When the (001) surface of La5As4Se (Immm) is calculated with r²SCAN+rVV10, the surface energy γ is 1.03 J/m².